Calculations on hexagonal Ir₄Li₃Pd₂Tc₃ (No. 187) with r²SCAN yield a density of 12.91 g/cm3, an atomization energy per atom of 5.29 eV/atom and a total density of states (TDOS) at EF of 0.60 per eV per atom.